DFT results

tetragonal intermetallic FePt₂ in I4/mmm, (1 1 0) surface, 9.6 Å film; HSEsol; net magnetic moment μ 1.4 Bohr magnetons per atom